Computed values

crystal  space group  system  method  remark  a_iso(⁴⁵Sc) [MHz]  ⁴⁵Sc dipolar hyperfine coupling constant T (A_∥ = a_iso + 2T) [MHz]
4H-SiC  P6_3mc  F–Sc complex (FC–ScSi), 4H polytype, charge +1, spin 1/2, on the hexagonal site of C and the quasi-cubic site of Si, about Cs symmetry, nucleus: Sc with 4 C at 2.08 to 2.94 Å and 1 F at 2.12 Å, part of the defect, 3.0 Å from the atom with the most spin  HSE  transition-metal guests' couplings missed their lab check  62.9  11.6